Calculated properties

## Rb2SnF6 (P-3m1)
r2SCAN results
static dielectric constant: 6.3

## cubic cesium hexafluorosilicate (Cs2SiF6) (No. 225)
r2SCAN results
static dielectric constant: 4.9

## elpasolite K2LiAlF6
r2SCAN results
static dielectric constant: 6.9

## cubic Zn3BeTe4 (No. 215)
r2SCAN+rVV10 results
static dielectric constant: 9.9

## Na2SnF6 (P42/mnm)
r2SCAN+rVV10 results
static dielectric constant: 4.4

## trigonal potassium hexafluorosilicate (K2SiF6) (No. 164)
PBEsol results
static dielectric constant: 7.9